Simulation summary

α-quartz silicon dioxide (P3221), Zr at the Si position paired with K in an interstitial position (Zr(Si)–K(i)), charge 0, spin 1/2, about C1 symmetry, nucleus: O with 1 Si at 1.58 Å and 1 Zr at 1.98 Å, 1.98 Å from the atom with the most spin; DD-PBE0 on HSE06 geometries (remark: this charge is never the stable one); isotropic part of the ¹⁷O hyperfine tensor: 0.75 MHz; anisotropic part b of the ¹⁷O hyperfine interaction (A∥ = a_iso + 2b): -2.57 MHz; ¹⁷O NQCC: -2.97 MHz; net spin within the atom's Voronoi cell: 0.044 electrons
m-hafnium dioxide, La at the Hf position paired with Cu in an interstitial position (La(Hf)–Cu(i)), charge +1, spin 1/2, about C1 symmetry, nucleus: Cu with 4 O at 1.91 to 1.92 Å and 2 Hf at 2.56 Å, part of the defect and with the most spin; PBEsol on HSE06 geometries; net spin within the atom's Voronoi cell: 0.503 electrons